DFT results

Ta₂AgCu (P4mm, #99) / PET-MAD-S 1.6 (machine-learned potential) (remark: doubtful: the cell is unstable against strain in DFT) / second-order elastic constant C11 173.6 GPa / second-order elastic constant C12 176.8 GPa / second-order elastic constant C13 104.3 GPa / second-order elastic constant C33 239.0 GPa / second-order elastic constant C44 68.59 GPa